Calculated properties

Calculations on the gas-phase reaction MoCl3(NMe2)2 → MoCl2(NMe2)2 + Cl with PBE0-D3(BJ) yield a d_reactant(Mo-Cl), leaving ligand of 2.357 Å, a summed Wiberg-Mayer bond order to the departing ligand of 0.69, a relaxed force constant of the bond that breaks of 160 N/m, a net charge on the dissociating ligand in the undissociated reactant from Bader analysis of -0.59 e and a D_e (frozen fragment geometries) of 385 kJ mol⁻¹.